DFT results

According to r²SCAN + T-matrix and Boltzmann transport, a substitutional bismuth impurity at the gallium site in zinc-blende gallium monoarsenide (charge-neutral) (remark: this method missed its lab check) has a lattice thermal conductivity (LTC) with 1 × 10^17 defects/cm^3 at room temperature of 42.3 W/(m·K), a k_L (300 K, defect conc. 1e18 cm⁻³) of 40.4 W/(m·K), a lattice heat conductivity for 1 × 10¹⁹ defects per cubic centimeter at room temperature of 33.0 W/(m·K), a lattice thermal conductivity κ_L (300 K, 1e20 defects/cm³) of 18.6 W/(m·K) and a κ_lat(300 K) at a defect concentration of 1×10²¹ cm⁻³ of 6.69 W/(m·K).

At the harmonic transition-state theory on rev-vdW-DF2 level, CH3CHCH2* → CH2CHCH2* + H* on Ir(211) precovered with 3.7 O/nm² (lateral cell area: 1.09 nm²) (remark: this method missed its lab check on clean surfaces' barriers; the barrier may be too high, as the path starts above the reactants' lowest state; any barrier to entering the layer is left out) shows a base-10 logarithm of the reaction probability per incident gas molecule at 300 °C, if not blocked by the layer of 0.0.